Calculated properties

crystal  symmetry  functional  remark  ΔH_mix relative to CaP2N4 (Cc) and CaAs2N4 (Cc) [meV atom⁻¹]
Ca2As3PN8  P1, #1  LDA  doubtful: it includes the strain energy of another functional's geometry  13.66